Calculated properties

Task: estimate the HISS result for MgGa2Al2 in I4/mmm.
Answer: calculated band gap Eg 0.00 eV

Task: estimate the HSE06 result for a substitutional selenium impurity at the oxygen site (site 1 of 2) in SrHfO3 in Pnma (site fraction 1/24).
Answer: unit-cell parameter a 5.782 angstrom, lattice constant b 8.499 angstrom, lattice constant c 5.778 angstrom, average distance from the impurity site to the 2 nearest atoms 2.513 angstrom and relative change in volume per atom 4.011 %

Q: What does HSE06 give for the (001) Co4InS8 surface in F-43m (9.6 Å thick)?
A: The work function φ is 6.13 eV.

Task: estimate the r2SCAN result for a neutral selenium-on-palladium antisite defect in a sheet of Pd2Se3 (20-atom simulation cell).
Answer: CBM depth below vacuum 4.50 eV

Task: estimate the MACE-MPA-0 (machine-learned potential) result for a substitutional niobium impurity at the palladium site in B2 PdCu (site fraction 1/16).
Answer: substitutional energy 0.11 eV

Task: estimate the HSE06 result for Ca5MgSe6 in P-62m.
Answer: ΔEf -1.95 eV atom⁻¹

Q: What does HSE06 give for the (110) cubic CaZrF6 surface (12.0 Å thick)?
A: The E_vac − E_VBM is 10.32 eV.

Task: estimate the M06-SX result for a substitutional cadmium impurity at the silicon site (site 1 of 3) in BaSi2 in Pnma (site fraction 1/16).
Answer: calculated widest gap in the density of states around EF 0.716 eV and calculated E_LUMO − E_HOMO 0.716 eV
Experimentally, undoped BaSi2 (orthorhombic, BaSi2 type, Pnma) has a band gap of 1.3 eV (300 K, indirect; one of two listed values).